With PET-MAD-S 1.6 (machine-learned potential), we obtain for V3WC4 (space group Pm-3m) a V/N of 9.4 Å^3/atom. With PBE+D3(BJ), we obtain for CsI (space group Fm-3m) a mean high-frequency relative permittivity of 2.800, a long-wavelength refractive index n_∞ averaged over polarisation directions of 1.673 and a birefringence (n_e − n_o) of 0.000. Experimentally, CsI (Pm-3m) has an electronic permittivity of 3.09 (298 K) and a refractive index of 1.8 (at 589 nm).